Crystal, Space group, System, Theory, Result
YSc₄InN₆, P3m1, -, r²SCAN, elastic stiffness c13 94.06 GPa; elastic stiffness c33 403.9 GPa; elastic stiffness c44 120.9 GPa; Poisson's ratio (Voigt–Reuss–Hill average) 0.223; longitudinal acoustic velocity (polycrystalline average) 8.437 km/s; polycrystalline transverse sound velocity 5.040 km/s
CsScS₂, P6₃/mmc, at 0.5 GPa, HSE, calculated VBM–CBM gap 2.7 eV
Pb₅S₂SeTe₂, I4mm, +1.6% biaxial strain in the (110) plane, LAK, V/N 34 Å³/atom
Li2SnF6, R3, -, HSE, calculated VBM–CBM gap 7.9 eV